YPo (#225), neutral Y-site vacancy, 32-atom cell, Y-rich | r²SCAN | formation energy -0.6 eV
Bi2Te3, neutral Bi vacancy (6-fold site) in a sheet, 30-atom cell, Bi-rich | r²SCAN (remark: doubtful) | formation energy 2.4 eV
La6Al2O (#225), neutral La on the Al site, 36-atom cell, from the pure elements | MACE-MPA-0 (machine-learned potential) | formation energy 1.2 eV
Al6PAs3Sb2 (#156), neutral P-site vacancy, 48-atom cell, from the pure elements | AM05 (remark: doubtful: it includes the strain energy of another functional's geometry) | formation energy 3.1 eV
VB2F8 (C2/m), neutral B interstitial, 33-atom cell, from the pure elements | rVV10 | formation energy 2.9 eV
V2W3N5 (#8), neutral N-site vacancy (site 4 of 5), 30-atom cell, from the pure elements | HSE (remark: doubtful: it includes the strain energy of another functional's geometry) | formation energy 0.4 eV
CaLaAuCu (#216), neutral Au-site vacancy, 32-atom cell, from the pure elements | r²SCAN | formation energy 2.0 eV
YRuP (#189), neutral H interstitial defect, 27-atom cell, from the pure elements | LDA (remark: doubtful: it includes the strain energy of another functional's geometry) | formation energy -0.3 eV
ZrTi3C2Se2 (#156), neutral Ti-site vacancy (site 2 of 3), 32-atom cell, from the pure elements | MACE-MPA-0 (machine-learned potential) | formation energy 3.6 eV
In2Ga3AlSb6 (#6), neutral Ga-site vacancy (site 2 of 3), 24-atom cell, from the pure elements | LDA (remark: doubtful: it includes the strain energy of another functional's geometry) | formation energy 2.3 eV
RbMgBiCl6 (#149), neutral Li interstitial defect, 27-atom cell, from the pure elements | GGA-PBEsol | formation energy -0.5 eV
ordered InP0.5As0.5 (#156), neutral P-site vacancy (site 3 of 4), 48-atom cell, from the pure elements | HSE (remark: doubtful: it includes the strain energy of another functional's geometry) | formation energy 3.0 eV
Zr5Pb3P (#193), neutral Zr-site vacancy (17-fold site), 36-atom cell, from the pure elements | MACE-MPA-0 (machine-learned potential) | formation energy 2.3 eV
LaPd7 (#225), neutral Pd on the La site, 32-atom cell, Pd-rich | r²SCAN | formation energy 0.7 eV
Nb6RuAu (#200), neutral Au on the Ru site, 32-atom cell, from the pure elements | BEEF-vdW (remark: doubtful: it includes the strain energy of another functional's geometry) | formation energy 0.7 eV
Mg14YSn (#38), neutral Mg-site vacancy (site 4 of 7), 32-atom cell, from the pure elements | HSE (remark: doubtful: it includes the strain energy of another functional's geometry) | formation energy 1.0 eV